Calculated properties

ZnPbPAs (space group P3m1, no. 156) by PBEsol => E_form 0.06 eV/atom
CsBa₂ (space group P6₃/mmc, no. 194) by PBE (remark: doubtful: it includes the strain energy of another functional's geometry) => E_form 0.21 eV/atom
LaTiSc₂O₆ (space group P3̄m1, no. 164) by SevenNet-0 (machine-learned potential) => E_form -3.21 eV/atom
V₉GaGeSi (space group Pmm2, no. 25) by PBE => E_form -0.32 eV/atom
B₂NP (space group R3m, no. 160) by LDA => E_form -0.45 eV/atom
C2Si3 (space group R3m) by PBE => E_form -0.02 eV/atom
ordered LiBr₀.₅I₀.₅ (space group R3m, no. 160) by PET-OMat-S (machine-learned potential) => E_form -1.50 eV/atom
Cs2YTa2O8 (space group P4/mmm) by PBE => E_form -2.49 eV/atom
TiSiO₄ (space group F4̄3m, no. 216), starting from the I4̄ structure by PBEsol => E_form -2.96 eV/atom
ordered PbS₀.₅Te₀.₅ (space group P4/mmm, no. 123) by SCAN (remark: doubtful: it includes the strain energy of another functional's geometry) => E_form -0.40 eV/atom
B₂AlAs₃ (space group P3m1, no. 156) by SCAN (remark: doubtful: it includes the strain energy of another functional's geometry) => E_form -0.05 eV/atom
TaReS2Se2, sheet by PBEsol => E_form -0.81 eV/atom
YInO₃ (space group R32, no. 155) by PBEsol => E_form -2.63 eV/atom
Nd₂Os₃Co₂C₄ (space group Pbam, no. 55) by PBE => E_form 0.50 eV/atom
HfZrSiO₆ (space group P3m1, no. 156) by vdW-DF-cx (remark: doubtful: it includes the strain energy of another functional's geometry) => E_form -3.02 eV/atom
Ag₂ZnSiH₈ (space group P3m1, no. 156) by r2SCAN => E_form 0.38 eV/atom
BaSrSi4 (space group P2/m) by LDA (remark: doubtful: it includes the strain energy of another functional's geometry) => E_form -0.43 eV/atom
Zr3PtSi4 (space group Pm) by LDA (remark: doubtful: it includes the strain energy of another functional's geometry) => E_form -0.77 eV/atom
LiBrF6 (space group R-3) by SevenNet-l3i5 (machine-learned potential) (remark: doubtful: it relaxed to a cell whose proportions differ from the given one's by over 8%) => E_form -1.46 eV/atom
GeIn₂S₂Te₂ (space group I4̄m2, no. 119) by PBE => E_form -0.17 eV/atom
Ba₂CoB₆O₁₂ (space group R3̄, no. 148) by PBE (remark: doubtful: it includes the strain energy of another functional's geometry) => E_form -2.48 eV/atom
ZrB₁₂ (space group Fm3̄m, no. 225) by PBEsol => E_form -0.23 eV/atom
Mg₂LaNbO₆ (space group Fm3̄m, no. 225) by PBE (remark: doubtful: it includes the strain energy of another functional's geometry) => E_form -2.14 eV/atom
AuCu3InBi (space group P-6m2) by r2SCAN => E_form 0.23 eV/atom
La₃Pt (space group P6₃/mmc, no. 194) by PBEsol => E_form -0.38 eV/atom
Ag₃Cu₃Sn₂ (space group Pm, no. 6) by AM05 (remark: doubtful: it includes the strain energy of another functional's geometry) => E_form 0.01 eV/atom
InWN₂ (space group P6₃/mmc, no. 194) by WC (remark: doubtful: it includes the strain energy of another functional's geometry) => E_form -0.34 eV/atom
Al₂Se₂Te (space group R3m, no. 160) by vdW-DF-cx (remark: doubtful: it includes the strain energy of another functional's geometry) => E_form -0.66 eV/atom
InGa2N2Bi (space group P3m1) by PBEsol => E_form -0.06 eV/atom
Fe2Pt3Co3 (space group P4mm) by r2SCAN (remark: doubtful: it includes the strain energy of another functional's geometry) => E_form -0.17 eV/atom
RuCoIrSi₆ (space group Imm2, no. 44) by SevenNet-l3i5 (machine-learned potential) (remark: doubtful: it relaxed to a cell whose proportions differ from the given one's by over 8%) => E_form -0.50 eV/atom
Si5Ge7N16 (space group P1) by revPBE (remark: doubtful: it includes the strain energy of another functional's geometry) => E_form -0.39 eV/atom